Computed values

compound & symmetry & method & result & lab value \\
\hline
SnPO4F & C2/c, No. 15 & r2SCAN meta-GGA & ρ_calc 4.21 g cm⁻³; energy relative to competing phases -6 meV atom⁻¹; cohesion energy 4.99 eV per atom & - \\
GdGa15As16 (gadolinium gallium arsenide) & I-43m, No. 217 & HSEsol & ρ_calc 5.43 g cm⁻³; energy relative to competing phases 78 meV atom⁻¹ & - \\
Li3Nb4O12 (lithium niobium oxide) & P1, No. 1 & r2SCAN+rVV10 & ρ_calc 4.57 g cm⁻³; energy relative to competing phases 91 meV atom⁻¹; cohesion energy 6.17 eV per atom & - \\
Nb3SiC & Cmcm & r2SCAN meta-GGA & ρ_calc 7.35 g cm⁻³; energy relative to competing phases -1 meV atom⁻¹; cohesion energy 7.03 eV per atom; N(E_F) 0.44 per eV per atom & - \\
ScCr5Te9 (scandium chromium telluride) & P-3, No. 147 & r2SCAN+rVV10 & ρ_calc 6.15 g cm⁻³; energy relative to competing phases 6 meV atom⁻¹; cohesion energy 3.65 eV per atom; N(E_F) 0.17 per eV per atom & - \\
InCuSiS4 & Cmcm, No. 63 & r2SCAN+rVV10 & ρ_calc 4.05 g cm⁻³; energy relative to competing phases 89 meV atom⁻¹; cohesion energy 4.02 eV per atom & - \\
Ba3PbBi4O12 (barium lead bismuth oxide) & P1, No. 1 & r2SCAN meta-GGA & ρ_calc 8.16 g cm⁻³; energy relative to competing phases 36 meV atom⁻¹; cohesion energy 4.37 eV per atom & - \\
Pm30MgN30S & R-3 & r2SCAN meta-GGA & ρ_calc 7.75 g cm⁻³; energy relative to competing phases 33 meV atom⁻¹ & - \\
Ca3WO6 & Ia-3 & r2SCAN meta-GGA & ρ_calc 4.85 g cm⁻³; cohesion energy 6.12 eV per atom & - \\
ThSc3Zr6Pt7Au3Pb7Sn3 & R3m & r2SCAN+rVV10 & ρ_calc 11.40 g cm⁻³; energy relative to competing phases 27 meV atom⁻¹; cohesion energy 5.58 eV per atom & - \\
PaAs (protactinium arsenide) & Fm-3m, No. 225 & r2SCAN meta-GGA & ρ_calc 10.52 g cm⁻³; energy relative to competing phases -166 meV atom⁻¹; cohesion energy 5.83 eV per atom; N(E_F) 0.82 per eV per atom & - \\
VW4Sb & P4/nmm & r2SCAN meta-GGA & ρ_calc 14.39 g cm⁻³; energy relative to competing phases 69 meV atom⁻¹; cohesion energy 6.54 eV per atom; N(E_F) 0.45 per eV per atom & - \\
ZrAl3-type TlPd3 & I4/mmm, No. 139 & r2SCAN meta-GGA & ρ_calc 13.15 g cm⁻³; energy relative to competing phases -30 meV atom⁻¹; cohesion energy 3.84 eV per atom; N(E_F) 0.20 per eV per atom & - \\
LuIn3O6 (lutetium indium oxide) & P-3, No. 147 & r2SCAN meta-GGA & ρ_calc 7.88 g cm⁻³; energy relative to competing phases 31 meV atom⁻¹; cohesion energy 5.18 eV per atom & - \\
BaZr4N5 & C2/m & r2SCAN meta-GGA & ρ_calc 6.48 g cm⁻³; energy relative to competing phases 169 meV atom⁻¹; cohesion energy 6.49 eV per atom; N(E_F) 0.31 per eV per atom & - \\
potassium dititanate & Pbam, No. 55 & r2SCAN meta-GGA & ρ_calc 3.40 g cm⁻³; energy relative to competing phases 53 meV atom⁻¹; cohesion energy 5.67 eV per atom & - \\
Ba3Sr2V3O13 (barium strontium vanadium oxide) & P-3, No. 147 & r2SCAN meta-GGA & ρ_calc 4.55 g cm⁻³; cohesion energy 5.95 eV per atom & - \\
ordered Ba0.5Ca0.5O & R-3m, No. 166 & r2SCAN meta-GGA & ρ_calc 5.03 g cm⁻³; energy relative to competing phases 100 meV atom⁻¹; cohesion energy 5.34 eV per atom & - \\
HgOS & P21, No. 4 & r2SCAN+rVV10 & ρ_calc 7.23 g cm⁻³; cohesion energy 2.92 eV per atom & - \\
InPaN2 (indium protactinium nitride) & R3m, No. 160 & r2SCAN meta-GGA & ρ_calc 7.92 g cm⁻³; energy relative to competing phases 288 meV atom⁻¹; cohesion energy 5.58 eV per atom & - \\
ordered AlSe0.25S0.75 & P63/mmc, No. 194 & r2SCAN+rVV10 & ρ_calc 2.59 g cm⁻³; energy relative to competing phases 36 meV atom⁻¹; cohesion energy 4.32 eV per atom & - \\
Nb5N6 (niobium nitride) & Cmmm, No. 65 & r2SCAN meta-GGA & ρ_calc 7.34 g cm⁻³; energy relative to competing phases 100 meV atom⁻¹; cohesion energy 6.72 eV per atom; N(E_F) 0.33 per eV per atom & - \\
MgCu2SiTeSe3 & Cm, No. 8 & r2SCAN meta-GGA & ρ_calc 4.86 g cm⁻³; energy relative to competing phases 47 meV atom⁻¹; cohesion energy 3.56 eV per atom & - \\
CaNaOF & P4/mmm, No. 123 & r2SCAN meta-GGA & ρ_calc 3.10 g cm⁻³; energy relative to competing phases 57 meV atom⁻¹; cohesion energy 4.75 eV per atom & - \\
intermetallic ScVRu2 & P4/mmm, No. 123 & r2SCAN meta-GGA & ρ_calc 8.45 g cm⁻³; energy relative to competing phases 47 meV atom⁻¹; cohesion energy 5.80 eV per atom; N(E_F) 0.42 per eV per atom & - \\
Cu3Al2W2O12 (copper aluminum tungsten oxide) & Pn-3, No. 201 & r2SCAN+U & ρ_calc 6.97 g cm⁻³ & - \\
Ba2AgNb3O10 (barium silver niobium oxide) & I-4m2, No. 119 & r2SCAN meta-GGA & ρ_calc 5.70 g cm⁻³; energy relative to competing phases 50 meV atom⁻¹; cohesion energy 6.23 eV per atom & - \\
MgLu2SiO6 & P21/c, No. 14 & r2SCAN meta-GGA & ρ_calc 8.22 g cm⁻³; energy relative to competing phases 65 meV atom⁻¹; cohesion energy 6.63 eV per atom & - \\
intermetallic BaCu11 & I41/amd, No. 141 & r2SCAN meta-GGA & ρ_calc 8.16 g cm⁻³; energy relative to competing phases 52 meV atom⁻¹; cohesion energy 3.70 eV per atom; N(E_F) 0.38 per eV per atom & - \\
LiGaSe2 & P-4m2 & r2SCAN+rVV10 & ρ_calc 4.30 g cm⁻³; energy relative to competing phases 21 meV atom⁻¹; cohesion energy 3.53 eV per atom & LiGaSe2 (Pna21): density 4.24 g/cm³ (single crystal, calculated from X-ray cell) \\
intermetallic BaPdZn & P4/nmm, No. 129 & DFT (PBEsol) & ρ_calc 6.87 g cm⁻³; N(E_F) 0.44 per eV per atom & - \\
TaO & Pm-3m & DFT (PBEsol) & ρ_calc 13.33 g cm⁻³; energy relative to competing phases -11 meV atom⁻¹; N(E_F) 0.31 per eV per atom & - \\